r²SCAN run on BaAuGa (P-6m2) finished: elastic shear modulus = 17.1 GPa, Young's modulus = 45.7 GPa, Poisson's ratio = 0.34, density ρ = 7.90 g/cc, inverse volume compressibility = 45.8 GPa, elastic anisotropy index Aᵁ = 0.16
r²SCAN run on Sr3Al2ZrO8 (P-3m1) finished: elastic shear modulus = 58.9 GPa, Young's modulus = 150 GPa, Poisson's ratio = 0.28, density ρ = 4.56 g/cc, inverse volume compressibility = 113 GPa, elastic anisotropy index Aᵁ = 0.39
r²SCAN run on CaMgRh4 (F-43m) finished: elastic shear modulus = 52.6 GPa, Young's modulus = 141 GPa, Poisson's ratio = 0.34, density ρ = 7.88 g/cc, inverse volume compressibility = 150 GPa, elastic anisotropy index Aᵁ = 0.53
r²SCAN run on MgZn2Rh3O8 (R-3m) finished: elastic shear modulus = 66.5 GPa, Young's modulus = 178 GPa, Poisson's ratio = 0.34, density ρ = 6.47 g/cc, inverse volume compressibility = 184 GPa, elastic anisotropy index Aᵁ = 0.21
r²SCAN run on Ba3ZnIn4 (Pmmn) finished: elastic shear modulus = 13.5 GPa, Young's modulus = 35.1 GPa, Poisson's ratio = 0.30, density ρ = 5.58 g/cc, inverse volume compressibility = 28.4 GPa, elastic anisotropy index Aᵁ = 3.1
r²SCAN run on Ho2Cr2C3 (C2/m) finished: elastic shear modulus = 80.4 GPa, Young's modulus = 206 GPa, Poisson's ratio = 0.28, density ρ = 8.42 g/cc, inverse volume compressibility = 159 GPa, elastic anisotropy index Aᵁ = 0.60
r²SCAN run on YPdPt2Ge2 (P-3m1) finished: elastic shear modulus = 44.2 GPa, Young's modulus = 120 GPa, Poisson's ratio = 0.36, density ρ = 11.4 g/cc, inverse volume compressibility = 133 GPa, elastic anisotropy index Aᵁ = 2.1
r²SCAN run on double perovskite Nd2MgTiO6 finished: elastic shear modulus = 92.5 GPa, Young's modulus = 234 GPa, Poisson's ratio = 0.27, density ρ = 6.36 g/cc, inverse volume compressibility = 165 GPa, elastic anisotropy index Aᵁ = 0.17
r²SCAN run on Ni5ZnB2 (Immm) finished: elastic shear modulus = 78.9 GPa, Young's modulus = 209 GPa, Poisson's ratio = 0.33, density ρ = 7.94 g/cc, inverse volume compressibility = 197 GPa, elastic anisotropy index Aᵁ = 1.3
r²SCAN run on Sc3AgAl3Ge2 (P-62m) finished: elastic shear modulus = 54.5 GPa, Young's modulus = 138 GPa, Poisson's ratio = 0.27, density ρ = 4.82 g/cc, inverse volume compressibility = 98.1 GPa, elastic anisotropy index Aᵁ = 0.34
r²SCAN+rVV10 run on C4HN5 (P21/c) finished: elastic shear modulus = 8.5 GPa, Young's modulus = 21.8 GPa, Poisson's ratio = 0.28, density ρ = 1.64 g/cc, inverse volume compressibility = 14.3 GPa, elastic anisotropy index Aᵁ = 3.0
r²SCAN run on La3Cu2Au (P-3m1) finished: elastic shear modulus = 20.1 GPa, Young's modulus = 54.4 GPa, Poisson's ratio = 0.35, density ρ = 8.09 g/cc, inverse volume compressibility = 60.7 GPa, elastic anisotropy index Aᵁ = 0.04
r²SCAN run on Sc2CuAu2ZnAl2 (P-4m2) finished: elastic shear modulus = 37.2 GPa, Young's modulus = 101 GPa, Poisson's ratio = 0.36, density ρ = 8.41 g/cc, inverse volume compressibility = 120 GPa, elastic anisotropy index Aᵁ = 2.1
r²SCAN run on 3R-CaSi2 finished: elastic shear modulus = 50.9 GPa, Young's modulus = 122 GPa, Poisson's ratio = 0.20, density ρ = 2.38 g/cc, inverse volume compressibility = 66.7 GPa, elastic anisotropy index Aᵁ = 0.07; vs experimental value: CaSi2 (C12, R-3m): density 2.5 g/cm³
r²SCAN run on Sr2VN3 (Cmcm) finished: elastic shear modulus = 44.2 GPa, Young's modulus = 115 GPa, Poisson's ratio = 0.30, density ρ = 4.40 g/cc, inverse volume compressibility = 95.1 GPa, elastic anisotropy index Aᵁ = 0.60
r²SCAN run on BiMg2SbO6 (R3) finished: elastic shear modulus = 68.6 GPa, Young's modulus = 176 GPa, Poisson's ratio = 0.28, density ρ = 6.52 g/cc, inverse volume compressibility = 133 GPa, elastic anisotropy index Aᵁ = 0.29